DFT results

According to rev-vdW-DF2, BH$_3$ on O-precovered Ru(0001) (11.8 O/nm²) (A = 1.02 nm²) has a shortest bond from adsorbate B to surface Ru of 2.16 Å, a shortest bond from adsorbate H to surface Ru of 1.75 Å and a longest B-H bond length within the adsorbate of 1.36 Å.

According to BEEF-vdW on rev-vdW-DF2 geometries, an ordered monolayer of the amine C4H11N (R-NH2 → RNH2*, R = butyl) on pristine RuO$_2$(110) (3.4 molecules/nm², 2 per cell) (remark: not checked against measurements; r2SCAN+rVV10's magnetism here may be an artefact; without spin, though the layer may be magnetic) has a reaction energy per molecule (from the uncoated surface and the gas, negative if favourable) of -1.69 eV.

According to r2SCAN ΔSCF on r2SCAN+rVV10 geometries, a C atom (in a molecule with no bond to the surface; bonded to 2 H, C and Ru; one of 2 alike) of intact adsorbed (2,4-dimethylpentadienyl)(ethylcyclopentadienyl)ruthenium on hydroxyl-terminated α-Al$_2$O$_3$(0001) at a bridging OH coverage of 15.3 nm⁻² (surface coverage 0.73 nm⁻²) (remark: its lab check passed, but had no case like this) has a core-level C 1s binding energy (from the vacuum level of the adsorbate-free surface, calibrated to one measured line) of 288.00 eV.

According to HISS, the Au-O pair ($\mathrm{Au_{Si}}$–$\mathrm{O_{i}}$) in diamond cubic Si in Fd$\bar{3}$m (μ$_{tot}$(q = 0) = 1 μB, μ$_{tot}$(q = -1) = 0 μB) (remark: this method missed its lab check) has a transition level above valence band (0/-1) of 0.87 eV and a transition level below conduction band (0/-1) of 0.55 eV.

At the LAK on r2SCAN geometries level, an In atom (bonded to 5 O at 2.06 to 2.34 Å) in amorphous oxide with a metal composition of In:Ga:Zn = 1:1:2 (quenched structure 7, no defects) (remark: such values missed their lab check, which had only other elements; a learned potential made the glass; the sign means little, as η is near 1) shows a quadrupole coupling C_Q of ¹¹⁵In of -198 MHz.

According to r2SCAN, a Si vacancy near the Si$_4$O$_5$N$_2$/Si(001) interface (in the silicon, 3.4 Å away from interface 1) (remark: one site in one model; one charge is only metastable; the defect moves or rebonds away from this site; a nearby site is lower; a lower state of another sort isn't counted; the same calculation in HSE06 missed its lab check) has a transition level above valence band of Si (-2/-3) of 1.14 eV.

According to r2SCAN with half a core hole, an O atom (neighbours Ga at 1.86 Å (which has 4 O), Ga at 1.92 Å (5 O), In at 2.05 Å (5 O)) in amorphous ternary oxide containing indium and gallium in a mole ratio of 1 to 5 (pristine, quenched model 1, 1 eV broadening, energies calibrated against the measured ZnO peak) (remark: such values missed their lab check; a learned potential made the glass) has an onset of the O K-edge absorption (where the cross-section reaches 0.25 Mb) of 532.04 eV, a centroid of the O K-edge absorption (over 528 to 548 eV) of 539.32 eV, a peak energy of the O K-edge absorption (1st of 2 peaks) of 533.3 eV and a peak energy of the O K-edge absorption (2nd of 2 peaks) of 538.0 eV.

At the PBE0-D4//rev-vdW-DF2 level, solid Ti(C12H28N2Si2)2 (C12H28N2Si2 has SMILES C[Si](C)(C)[N-]C1CCCCC1[N-][Si](C)(C)C) (molecular crystal, space group P31, 3 formula units per primitive cell, hypothetical packing copied from the Zr analogue) (remark: the same calculation in rev-vdW-DF2 missed its lab check on differences between like compounds) shows a static sublimation energy (no vibrations) of 122.1 kJ/mol, a sublimation enthalpy at 298 K (estimated as the static energy minus 2RT) of 117.2 kJ/mol and a D4 dispersion part of the static sublimation energy of 147.5 kJ/mol.

At the LAK on r2SCAN geometries level, an O atom (bonded to 1 In and 2 Ga; 2.58 Å from the defect) at interstitial H (charge -1; as H on metal; nearest metals Ga at 1.5 Å, Ga at 2.6 Å, Ga at 2.6 Å, In at 2.9 Å and Zn at 3.2 Å) in amorphous oxide with a metal composition of In:Ga:Zn = 1:4:1 (remark: such values missed their lab check; a learned potential made the glass; usually not the lowest form at this charge; includes a lasting rearrangement of the glass) shows a quadrupole coupling C_Q of ¹⁷O of 4.93 MHz.

According to r2SCAN+rVV10, hydroxylated monoclinic ZrO$_2$(001) with 7.5×10¹⁴ bridging OH/cm², after adsorbing 3.7×10¹⁴ HCl/cm² (cell area 1.07 nm²) (remark: from a provisional projection) has a mean H-O ICOHP (added H bonded to 1 O) of -9.17 eV and a mean H-O bond order ICOBI (added H bonded to 1 O) of 0.75.

At the harmonic transition-state theory on rev-vdW-DF2 level, CH$_3$OH* → CH$_3$* + OH* on C$_6$H$_6$/Mo(321) (C$_6$H$_6$ precoverage = 1.2 nm⁻²) (A = 1.67 nm²) (remark: this method missed its lab check on clean surfaces' barriers) shows a log10 of the forward rate constant in s⁻¹ (200 °C) of 6.4, a log10 of the forward rate constant in s⁻¹ (300 °C) of 7.7, a log10 of the forward rate constant in s⁻¹ (400 °C) of 8.7 and a log10 of the backward rate constant in s⁻¹ (300 °C, per site at unit coverages) of -12.7.

According to PBE0-D3(BJ)/SMD//B3LYP-D4, the aqueous oxidation of the Si-Si bond of SiH(SiH3)F-SiH3 (a cluster model of silicon) by peracetic acid with HF (3 further explicit waters, etchant at 1 mol/L, its parts already together, multistep oxidation) (remark: this method missed its lab check) has a Gibbs energy barrier at 25 °C (largest rise from the reactants or any minimum reached first) of 67.5 kJ/mol and a log10 of the Eyring rate per bond in s⁻¹ (25 °C, 1 mol/L of preassociated etchant) of 1.0.

At the rev-vdW-DF2 level, hfac* → CF$_3$C(O)CC(CF$_3$)O* + H* on the Rh(100) surface (hfac: hexafluoroacetylacetonate) (remark: not checked against measurements) shows a reaction energy (each species adsorbed separately) of -0.26 eV.

According to RPBE//r2SCAN+rVV10, the reaction MgCl2* + NMe3(g) → MgCl2(NMe3)* at a top Mg atom (originally bonded to 5 O) on bare MgO(100) (1.41 nm² cell) (remark: not checked against measurements; a state may be metastable) has a reaction energy of the ligand's uptake of 0.14 eV.

According to r2SCAN, the C-Ti pair (CSi–TiSi) in β-Si$_3$N$_4$ (M$_{tot}$ = 1 μ_B at q = +1, M$_{tot}$ = 0 μ_B at q = 0, metastable state at q = 0) (remark: from an extrapolated curve; such values missed their lab check) has a relaxation energy (charge +1, from the geometry of charge 0) of 0.75 eV and a Huang Rhys factor (charge +1, from the geometry of charge 0) of 12.

At the HSE06 on r2SCAN+rVV10 geometries level, (Sr, Sn)-codoped w-AlN with Sr on 25% and Sn on 25% of cation sites (σ = 0, Al$_{24}$Sr$_{12}$Sn$_{12}$N$_{48}$ SQS (one configuration), lowest path found for P reversal of 48 f.u., no constraint on the path) (remark: not checked against measurements) shows a switching barrier of 38.7 meV per formula unit.

According to r2SCAN+rVV10, CoCp(CO)2 adsorbed on fluorinated rutile TiO2(110), with 5.2 terminal F and 5.2 bridging F per nm² (molecularly adsorbed at 0.87 per nm²) (remark: not checked against measurements; the gap nearly closes, so it's sensitive to the cell and method; depends on the slab's thickness; the surface is metastable, as it has a lower form) has an adsorption energy (negative if bound) of -1.17 eV.

According to B3LYP-D4/C-PCM, the intermediate in the aqueous cleavage of the Si-O bond of Si(CH2OH)(OH)2-OSiH3 (a cluster model of a low-k film or a silane's monolayer) by water (helped by H3PO4) (3 further explicit waters, etchant at 1 mol/L, associative path; at this point: adduct) has a Si-O distance (bond to the leaving group) of 1.800 Å.

At the r2SCAN level, the Ge-Na pair ($\mathrm{Ge_{Si}}$–$\mathrm{Na_{i}}$) in low quartz (SiO$_2$) (M$_{tot}$ = 0 μ_B at q = +1, M$_{tot}$ = 1 μ_B at q = 0, metastable state at q = +1) (remark: one charge is never the lowest (negative U); one vibration describes it poorly; from an extrapolated curve; such barriers missed their lab check, and real ones can be far lower) shows a classical capture barrier from the configuration-coordinate curves (electron capture at charge +1) of 0.12 eV, a Marcus capture barrier (electron capture at charge +1) of 0.07 eV and a Marcus capture barrier (hole capture at charge 0) of 0.31 eV.

According to ωB97M-V/SMD//B3LYP-D4, the third transition state in the aqueous cleavage of the Sn-O bond of SnF3-OSi(OH)3 (a cluster model of a silicate of Sn) by HF2⁻ (3 further explicit waters, etchant at 1 mol/L, a path on which the metal first binds the new group; at this point: 2 H transfers) has a Sn-O Wiberg bond order (bond to the leaving group) of 0.40, an intrinsic atomic orbital charge on the central Sn of 2.13 e and an intrinsic atomic orbital charge on the leaving O of -0.92 e.

At the RPBE//r2SCAN+rVV10 level, the reaction Li(CH3COO)* → Li vacancy + Li(CH3COO)(g) at a top Li atom (originally bonded to 5 F) on LiF(100) (1.18 nm² cell) (remark: not checked against measurements) shows a desorption energy of the etch product of 1.99 eV.

At the r2SCAN level, the B-C pair (BSi–CN) in orthorhombic Si$_2$N$_2$O in Cmc2$_1$ (in the q = 0 charge state) shows a Bader charge of O (one atom 1.8 Å from the defect's centre) of -1.51 e, a Bader charge of N (mean over 2 atoms 2.0 Å from the defect's centre) of -2.24 e, a Bader charge of Si (mean over 2 atoms 2.4 Å from the defect's centre) of 3.06 e, a Bader charge of Si (one atom 2.9 Å from the defect's centre) of 3.12 e, a Bader charge of N (mean over 2 atoms 3.0 Å from the defect's centre) of -2.27 e and a Bader charge of Si (one atom 3.0 Å from the defect's centre) of 3.12 e.

At the HSE06 level, interstitial C near the interface between nitrided SiO$_2$ and the (11$\bar{2}$0) face of 4H-SiC (2.3 Å into the 4H-SiC from interface 2, bonded to 1 C + 1 N + 1 Si at charge +2, bonded to 4 Si at charge -1) (remark: one site in one model; the defect moves or rebonds away from this site; its depth differs with its charge; this method missed its lab check; includes rebonding) shows a vertical level above valence band of 4H-SiC (charge 0 to -1) of 3.61 eV, a relaxation energy after the vertical transition (charge 0 to -1) of 0.56 eV, a vertical level above valence band of 4H-SiC (charge -1 to 0) of 2.36 eV, a relaxation energy after the vertical transition (charge -1 to 0) of 0.69 eV and a mass-weighted displacement ΔQ between the charge states (0/-1) of 6.2 amu^½ Å.

At the r2SCAN molecular dynamics level, one impact of a neutral 50 eV Ar atom on aminated monoclinic HfO2(001), with 3.8 bridging NH2 and 3.8 bridging OH per nm², after adding 3.8 HF per nm² (along the normal, straight-in line passing 0.12 Å from F (z = +0.3 Å) and 1.94 Å from Hf (z = −0.8 Å), z from the top, slab at 0 K, when the projectile feels its largest force) (remark: one trajectory, not a mean) shows a force on the projectile of 47.4 eV/Å, a distance from the projectile to the nearest F atom of 1.32 Å and a depth of the projectile (below the host's highest atom, negative above it) of -1.32 Å.